Simulation summary

Formula & Space group & System & Functional & Result \\
\hline
hexagonal FeSe & - & - & HSE03 & calculated electronic band gap 0.00 eV \\
ordered Ge$_{0.1}$Si$_{0.9}$ & R3m, No. 160 & -1.6% uniaxial deformation along [0001] & DFT-PBEsol & ΔE vs. the undeformed cell 2.791 meV/atom; σ (uniaxial, tension positive) -2.768 GPa \\